Calculated properties

PBEsol ΔSCF on r2SCAN+rVV10 geometries predicts that an S atom (in SH; bonded to H, and to Hf of the surface; accepting an H bond from O) of reacted H2S (split into SH (on Hf) and H (on O)) on bare amorphous HfO2 (coverage 0.84 per nm²) (remark: not checked against measurements; one small patch, and a learned potential made the glass; other products may be lower) has a sulfur 2p3/2 core-electron binding energy shift (ΔCEBE) from S bonded to 2 H in gaseous H₂S of -3.22 eV.

PBEsol ΔSCF on r2SCAN+rVV10 geometries gives an S atom (in F2S; bonded to 2 F, and to Ni of the surface) of reacted SF4 (split into F2S (on Ni) and 2 × F (on Si)) on clean NiSi(010) (Pnma setting, b the shortest axis) (at a coverage of 0.89/nm²) (remark: not checked against measurements; the thin slab distorts; the surface is metastable, as it has a lower form; other products may be lower) a XPS chemical shift of S 2p3/2 vs. S bonded to 4 F in SF₄(g) (adsorbate-free surface work function added) of -7.50 eV.